formula  space group  case  functional  remark  defect formation energy [eV]
trigonal In2AlPSb2  P3m1  neutral Sb vacancy (site 2 of 4), 48-atom cell, chemical potentials of the pure elements  LDA  doubtful: it includes the strain energy of another functional's geometry  2.20
orthorhombic ordered CdS0.6Se0.4  Immm  neutral S vacancy (site 1 of 2), 30-atom cell, chemical potentials of the pure elements  LDA  doubtful: it includes the strain energy of another functional's geometry  2.33
orthorhombic GaAl3N3P  Amm2  neutral Al on the Ga site, 64-atom cell, chemical potentials of the pure elements  MACE-MPA-0 (machine-learned potential)  -  -1.34
La3Pt2Pd2Ge4  Immm  neutral La vacancy (14-fold site), 33-atom cell, from the pure elements  r2SCAN  -  4.46